First-principles data

TiBr4···(CH3)2NNH2 reactant complex on the gas-phase protonolysis pathway to Ti(CH3N(CH3)NH)Br3 + HBr, singlet
functional: PBE0-D3(BJ)//ωB97X-D3(BJ)
remark: not checked against measurements
ΔH(298 K) relative to separated reactants: -65.7 kJ mol⁻¹

the reactant complex of the gas-phase reaction Hf(CH3O)3Cp + C6H5OH → Hf(OC6H5)(CH3O)2Cp + CH3OH, singlet; second reactant: a molecular model of a phenolic hydroxyl; surface modeled: an oxidised carbon mask, or a resist
functional: PBE0-D3(BJ)//ωB97X-D3(BJ)
remark: not checked against measurements
ΔH(298 K) relative to separated reactants: -42.7 kJ mol⁻¹

intermediate of the gas-phase abstraction NiCl2 + SiH3 → NiCl + SiH3Cl, doublet, with both the old and the new bonds
functional: PW6B95-D3(BJ)//ωB97X-D3(BJ)
remark: not checked against measurements
ΔH(298 K) relative to separated reactants: -196.3 kJ mol⁻¹

gas-phase InF$_{3}$ + AlI$_{3}$ ligand-exchange product complex before dissociation into InF$_{2}$I and AlFI$_{2}$, singlet
functional: PBE0-D3(BJ)//ωB97X-D3(BJ)
remark: not checked against measurements
ΔH(298 K) relative to separated reactants: -342.5 kJ mol⁻¹

encounter complex of RhCl(PF3)2 and SiH2Cl2 en route to the oxidative-addition product RhH(SiHCl2)Cl(PF3)2 in the gas phase, singlet
functional: r2SCAN-D4//ωB97X-D3(BJ)
remark: not checked against measurements
ΔH(298 K) relative to separated reactants: -69.4 kJ mol⁻¹

reactant complex of the gas-phase protolysis MoOF4 + HN(CH3)2 → MoO(N(CH3)2)F3 + HF, singlet
functional: r2SCAN-D4//ωB97X-D3(BJ)
remark: not checked against measurements
ΔH(298 K) relative to separated reactants: -106.3 kJ mol⁻¹

the reactant complex of the gas-phase oxidative addition Mo(CH2CHCH2)Cp(CO) + NH3 → MoH(CH2CHCH2)(NH2)Cp(CO), singlet
functional: PBE0-D3(BJ)//ωB97X-D3(BJ)
remark: not checked against measurements
ΔH(298 K) relative to separated reactants: -117.3 kJ mol⁻¹

the reactant complex of the gas-phase reaction HfCpCl3 + B(OH)(OSiH3)2 → Hf(OB(OSiH3)2)CpCl2 + HCl, singlet; second reactant: a molecular model of boron's hydroxyl; surface modeled: silica
functional: PBE0-D3(BJ)//ωB97X-D3(BJ)
remark: not checked against measurements
ΔH(298 K) relative to separated reactants: -32.5 kJ mol⁻¹